r2SCAN meta-GGA predicts that SrZr2O5 (space group P63) has a density of 5.18 g/cm³, an energy above competing phases of 122 meV/atom and a cohesive energy of 6.95 eV/atom.